Simulation summary

| formula | case | functional | remark | result |
|---|---|---|---|---|
| MoF₆* → MoF₅* + F* on Cl-precovered, Si-terminated tetragonal MoSi₂(112) (6.5 Cl/nm²) | 1.24 nm² of surface per periodic cell | r2SCAN+rVV10//rev-vdW-DF2 | the same calculation in rev-vdW-DF2 missed its lab check on clean surfaces' barriers; the surface itself rearranges; the layer rearranges into a higher form than its reference, and a lower one may exist; may include a further rebuilding of the surface; any barrier to entering the layer is left out | transition-state level on the energy profile, with the gas-phase reactant as zero -1.25 eV |
| N₂H₄* dissociation to NH₂NH* + H* on PF₃/Rh(111) with 3.0 PF₃ species/nm² | 1.01 nm² of surface per periodic cell | RPBE//rev-vdW-DF2 | any barrier to entering the layer is left out | transition-state level on the energy profile, with the gas-phase reactant as zero 0.28 eV |
| reaction Ru(hfac)2(CO)2* → Ru(hfac)2(CO)* + CO* on Ru(0001) precovered with 0.6 hfac per nm² | 1.59 nm² cell, hfac: hexafluoroacetylacetonate | optB88-vdW//rev-vdW-DF2 | the same calculation in rev-vdW-DF2 missed its lab check on clean surfaces' barriers; any barrier to entering the layer is left out | transition-state level on the energy profile, with the gas-phase reactant as zero -3.29 eV |
| the reaction CH3CH2I* → CH3CHI* + H* on Ir(111) precovered with 2.9 CH2CHCH2 per nm² | 1.03 nm² cell | rev-vdW-DF2 | this method missed its lab check on clean surfaces' barriers; the layer rearranges into a higher form than its reference, and a lower one may exist; any barrier to entering the layer is left out | transition-state level on the energy profile, with the gas-phase reactant as zero 0.16 eV |
| CH₃OH* dissociation to CH₃O* + H* on CH₂CHCHCH₂/Mo(110) with 1.8 CH₂CHCHCH₂ species/nm² | 1.12 nm² of surface per periodic cell | optB88-vdW//rev-vdW-DF2 | the same calculation in rev-vdW-DF2 missed its lab check on clean surfaces' barriers; the layer has a lower arrangement that the search missed; any barrier to entering the layer is left out | transition-state level on the energy profile, with the gas-phase reactant as zero -0.61 eV |
| the reaction SiCl3N(C(CH3)(NCH3))(CH3)* → Me-amd* + SiCl3* on Co/Si-terminated CoSi2(110) | Me-amd: N,N'-dimethylacetamidinate | r2SCAN+rVV10//rev-vdW-DF2 | the same calculation in rev-vdW-DF2 missed its lab check; the saddle is mainly another motion than the bond's breaking | transition-state level on the energy profile, with the gas-phase reactant as zero -0.36 eV |
| SiH₂Br₂_ad → SiHBr₂_ad + H_ad on TiSi₂(021) (C49 phase, Si termination, axes b > c > a) | - | RPBE//rev-vdW-DF2 | the path may rise further; only an estimate, as no saddle converged | transition-state level on the energy profile, with the gas-phase reactant as zero 0.85 eV |
| Si₂Cl₆* dissociation to 2 SiCl₃* on NiSi₂(111) (Si-terminated) with a preadsorbed CH₂CHCH₂ coverage of 5.2 nm⁻² | 1.15 nm² of surface per periodic cell | rev-vdW-DF2 | this method missed its lab check on clean surfaces' barriers; the layer has a lower arrangement that the search missed; the barrier may be too high, as the path starts above the reactants' lowest state; the surface itself rearranges; the layer rearranges into a higher form than its reference, and a lower one may exist; the search may have missed a lower arrangement of the layer; the barrier may be too low, as DFT didn't follow the whole path | transition-state level on the energy profile, with the gas-phase reactant as zero 5.81 eV |
| reaction AlH3(N(CH3)3)* → AlH2(N(CH3)3)* + H* on Al/Ir-terminated IrAl(110) precovered with 2.9 PF3 per nm² | 1.02 nm² of surface per periodic cell | optB88-vdW//rev-vdW-DF2 | the same calculation in rev-vdW-DF2 missed its lab check on clean surfaces' barriers | transition-state level on the energy profile, with the gas-phase reactant as zero -2.97 eV; ΔΔE_TS (covered − clean, each vs. gas phase) 0.34 eV |
| reaction Ni(Me-amd)2* → Ni(CH3NC(CH3)NCH2)(Me-amd)* + H* on Al/Ni-terminated NiAl(110) precovered with 5.5 C2H5 per nm² | 1.64 nm² cell, Me-amd: N,N'-dimethylacetamidinate | rev-vdW-DF2 | this method missed its lab check on clean surfaces' barriers; the barrier may be far too high, as the path may not begin at the reactant's lowest pose; counts from the reactant's rearranged layer; the top may be too high, as its layer is in a higher form than the reactant's; the search may have missed a lower arrangement of the layer; getting through the layer probably has a higher barrier | transition-state level on the energy profile, with the gas-phase reactant as zero 0.98 eV |
| the reaction Ni(EtCp)2* → Ni(cyclo[C(CHCH3)CHCHCHCH])(EtCp)* + H* on Ni/Si-terminated NiSi(111) precovered with 1.3 (EtCp) per nm² | 1.54 nm² cell | optB88-vdW//rev-vdW-DF2 | the same calculation in rev-vdW-DF2 missed its lab check on clean surfaces' barriers; any barrier to entering the layer is left out | transition-state level on the energy profile, with the gas-phase reactant as zero -1.42 eV |
| the reaction SiCl4* → SiCl3* + Cl* on Si-terminated IrSi(011) (axes b < a < c) precovered with 19.1 Ir per nm² | 1.57 nm² cell | RPBE//rev-vdW-DF2 | - | transition-state level on the energy profile, with the gas-phase reactant as zero 0.83 eV |
| SiHCl₃(a) → SiCl₃(a) + H(a) on Si-terminated TaSi₂(101̄2) predosed to a coverage of 7.9 Cl atoms/nm² | 1.53 nm² of surface per periodic cell | rev-vdW-DF2 | this method missed its lab check on clean surfaces' barriers; the surface itself rearranges; counts from the reactant's rearranged layer; the top may be too high, as its layer is in a higher form than the reactant's; may include a further rebuilding of the surface | transition-state level on the energy profile, with the gas-phase reactant as zero 1.21 eV |
| reaction Al(CH3CH(CH2)CH3)3* → Al(CH3CH(CH2)CH3)2* + CH3CH(CH2)CH3* on Al-terminated RuAl(100) precovered with 1.2 chd per nm² | 1.61 nm² cell, chd: 1,3-cyclohexadiene | rev-vdW-DF2 | this method missed its lab check on clean surfaces' barriers; the path may rise further; any barrier to entering the layer is left out; only an estimate, as no saddle converged | transition-state level on the energy profile, with the gas-phase reactant as zero -0.95 eV |
| elementary step SiH₃N(CH₃)₂* → N(CH₃)₂* + SiH₃* on the Si-terminated tetragonal WSi₂(112) slab bearing 4.8 CH₃ species per nm² | 1.24 nm² of surface per periodic cell | RPBE//rev-vdW-DF2 | the layer rearranges into a higher form than its reference, and a lower one may exist | transition-state level on the energy profile, with the gas-phase reactant as zero 2.57 eV |
| AlI₃(a) → AlI₂(a) + I(a) on Al-terminated Al₃Ta(110) predosed to a coverage of 7.2 Br atoms/nm² | 1.4 nm² of surface per periodic cell | optB88-vdW//rev-vdW-DF2 | the same calculation in rev-vdW-DF2 missed its lab check on clean surfaces' barriers; the layer has a lower arrangement that the search missed; the surface itself rearranges; counts from the reactant's rearranged layer; may include a further rebuilding of the surface; any barrier to entering the layer is left out | transition-state level on the energy profile, with the gas-phase reactant as zero -0.57 eV |
| the reaction AlCl* → Al* + Cl* on Al/Rh-terminated RhAl(110) precovered with 8.9 O per nm² | 1.01 nm² cell | rev-vdW-DF2 | this method missed its lab check on clean surfaces' barriers; the saddle has no imaginary mode on a rigid slab; the surface itself rearranges; the layer rearranges into a higher form than its reference, and a lower one may exist; may include a further rebuilding of the surface; any barrier to entering the layer is left out | transition-state level on the energy profile, with the gas-phase reactant as zero -3.06 eV |
| the reaction CoCp(CO)2* → Co(CO)2* + (Cp)* on Co/Si-terminated CoSi(100) precovered with 14.1 Si per nm² | 1.56 nm² cell | rev-vdW-DF2 | this method missed its lab check on clean surfaces' barriers; the barrier may be too high, as the path starts above the reactants' lowest state; the surface itself rearranges; DFT didn't follow the whole path | transition-state level on the energy profile, with the gas-phase reactant as zero -0.73 eV |